{"formula": "Ge3C", "sg": "P3m1", "case": "(11-20) facet, 5.5 Å film", "xc": "optB88-vdW", "remark": "doubtful: it includes the strain energy of another functional's geometry", "surface energy [J/m²]": 0.53}
{"formula": "CrMo3C2N2", "sg": "P-6m2", "case": "(11-20) facet, 5.6 Å film", "xc": "r²SCAN", "remark": "doubtful: it includes the strain energy of another functional's geometry", "surface energy [J/m²]": 2.87}
{"formula": "titanium monosulfide", "sg": "P-6m2", "case": "(11-20) facet, 8.0 Å film", "xc": "MACE-MPA-0 (machine-learned potential)", "surface energy [J/m²]": 1.37}
{"formula": "NiZnSb", "sg": "F-43m", "case": "(110) facet, 4.1 Å film", "xc": "PBE", "remark": "doubtful: it includes the strain energy of another functional's geometry", "surface energy [J/m²]": 1.02}